Simulation summary

| Compound | Space group | Functional | Drude plasma energy ħΩ_p [eV] | Square root of the mean-square Fermi velocity [×10⁵ m/s] | Product of resistivity and mean free path [×10⁻¹⁶ Ω m²] | Lowest plasma frequency ω_p [eV] | Maximum Drude plasma frequency [eV] | ρ_0λ along the best axis [×10⁻¹⁶ Ω m²] |
|---|---|---|---|---|---|---|---|---|
| NpFe4Al8 | I4/mmm | r2SCAN | 2.43 | 2.75 | 24.4 | 2.39 | 2.45 | 23.9 |
| Tl6PoO12 | R-3 | r2SCAN | 0.49 | 2.22 | 816 | 0.47 | 0.50 | 751 |